Ge₃MoNbSi in Amm2 was studied in GGA-PBEsol, where its atomic volume equals 15.0 Å^3/atom.
Zrᵢ× in As₂MnSc₃Zr₃ in P31m (27-atom simulation cell) was studied in LDA, where its density of states within about 0.4 eV of the Fermi energy equals 0.950 states/eV per atom.
chalcopyrite As₂BeGe was studied in HSE, where its calculated smallest direct gap equals 1.697 eV.
Within HSEsol, the (100) surface plane of ordered In₀.₂Al₀.₈P₀.₂Sb₀.₈ in I4̄ (4.8 Å thick film) is found to have a calculated band gap of 0.00 eV.
Vac_{Pd}× in Cu₄PdTa in F4̄3m (24-atom simulation cell) was studied in MS0, where its density of states within about 0.4 eV of the Fermi energy equals 0.478 states/eV per atom.
Within PET-OMat-S (machine-learned potential), ordered Hf₀.₅Zr₃Ti₂.₅FeSe₂ in Cm is found to have a transverse sound velocity vt of the polycrystalline aggregate of 2.852 km/s and a Debye temperature derived from elastic moduli of 361.9 K.
Within r2SCAN+SOC, a neutral V vacancy in Ta3VN4 in P-6m2 (32-atom cell) (remark: doubtful: the moment doesn't fit the electron count, so bands are partly filled on this k-mesh) is found to have a net spin magnetic moment per cell of 1.635 μ_B, a largest atomic spin magnetic moment of 0.635 μ_B and a max. abs. orbital moment on a single atom of 0.036 μ_B.
Vac_{Ga}× (11-fold site) in Ga₈Pt₆Si in R3̄ (30-atom simulation cell) was studied in HSE, where its density of states within about 0.4 eV of the Fermi energy equals 0.191 states/eV per atom.